{"formula": "LiSrAsO4", "sg": "P63", "xc": "DFT-r2SCAN", "volume [Å³ per atom]": 13.6}
{"formula": "orthorhombic TaWB", "sg": "Ima2", "case": "gap: HSE06, wavelength: 365, period: 100, width: 30, height: 150", "xc": "PBEsol, with independent particles", "film's refractive index n at 365 nm": 3.36, "film's extinction coefficient k at 365 nm": 2.90}